Calculated properties

crystal, functional, remark, result
"amorphous gallium-antimony-tellurium (14 at.% Ga, 21 at.% Sb and 65 at.% Te)", r2SCAN with HSE06's shift, "a learned potential made the glass; this method failed a lab check: Tauc gap, between like materials", calculated Tauc optical gap 0.866 eV
amorphous Hf52La31Ti17 oxide, r2SCAN with HSE06's shift, a learned potential made the glass, calculated Tauc optical gap 4.57 eV; n (λ = 633 nm) 2.116
"amorphous silicon-antimony-tellurium-selenium (21 at.% Si, 20 at.% Sb, 37 at.% Te and 22 at.% Se)", r2SCAN with HSE06's shift, "a learned potential made the glass; this method failed a lab check: Tauc gap, between like materials", calculated Tauc optical gap 1.28 eV
a-Ti-Y-O (cation ratio Ti:Y = 50:50), r2SCAN with HSE06's shift, a learned potential made the glass, calculated Tauc optical gap 4.38 eV; n (λ = 633 nm) 2.170
a-Al-Zr-La-Ti-O (cation ratio Al:Zr:La:Ti = 56:17:16:11), r2SCAN with HSE06's shift, a learned potential made the glass, calculated Tauc optical gap 4.50 eV; n (λ = 633 nm) 1.931
a-Bi-Pb-O (cation ratio Bi:Pb = 55:45), r2SCAN with HSE06's shift, a learned potential made the glass, calculated Tauc optical gap 2.85 eV; n (λ = 633 nm) 2.347
amorphous Sb52Ge8Te40, r2SCAN with HSE06's shift, "a learned potential made the glass; this method failed a lab check: Tauc gap, between like materials", calculated Tauc optical gap 0.354 eV
amorphous Si82Y13Mg5 oxynitride with 45% N, r2SCAN with HSE06's shift, a learned potential made the glass, calculated Tauc optical gap 4.97 eV; n (λ = 633 nm) 1.813
a-(Ti₀.₇₁Si₀.₂₁Ge₀.₀₈)O₂, r2SCAN with HSE06's shift, a learned potential made the glass, calculated Tauc optical gap 4.26 eV; n (λ = 633 nm) 2.109
"amorphous germanium-antimony-sulfur (19 at.% Ge, 45 at.% Sb and 36 at.% S)", r2SCAN with HSE06's shift, "a learned potential made the glass; this method failed a lab check: Tauc gap, between like materials", calculated Tauc optical gap 0.534 eV
a-Zr₃₅.₃La₂.₇O₃₇.₃N₂₄.₈, r2SCAN with HSE06's shift, a learned potential made the glass, calculated Tauc optical gap 3.20 eV; n (λ = 633 nm) 2.491
a-Al₂₃.₃Y₁₅.₅Sr₄.₃O₄₅.₅N₁₁.₄, r2SCAN with HSE06's shift, a learned potential made the glass, calculated Tauc optical gap 4.34 eV; n (λ = 633 nm) 1.903